Computed values

At the PBEsol on r2SCAN geometries level, the In$_\text{Nb}$ defect in N$_{3}$Nb$_{4}$ (space group I4/mmm, tetragonal) (the lowest of the inequivalent sites, rich limits set by the pure elements or spontaneous vacancies, ignoring other compounds) (remark: not checked against measurements) shows a solution energy of In under Nb-rich conditions, relative to bulk In of 3.71 eV and a solution energy of In under N-rich conditions, relative to bulk In of 1.67 eV.
At the PBEsol on r2SCAN geometries level, Cu on Si's site in NbSi2 (space group P6222) (remark: not checked against measurements) shows a solution energy of Cu relative to bulk Cu and bulk Si of 1.31 eV.